Simulation summary

- AgNd₂RbS₄ in Cmcm: r2SCAN+rVV10 minimum eigenvalue of the hole effective-mass tensor 0.41 mₑ, effective hole mass m_h* along the direction of largest mass 3.59 mₑ, energy separation between the VBM and the opposite-spin valence band edge 0.00 eV, separation ΔE between the top valence band and the next lower band at the hole band edge 0.15 eV
- TiSc₄N₅ in I4/mmm: DFT-r2SCAN (remark: 100% if the elements aren't told apart) relative area of the most exposed facet family in the Wulff construction 67 %
- Nd3AlSe6 in Cmc21: DFT-HSE06 (remark: 4f levels left out) theoretical band gap 2.5 eV
- AgNaTe in F-43m, spin-unpolarized: r2SCAN+rVV10 formation energy per atom -0.6 eV/atom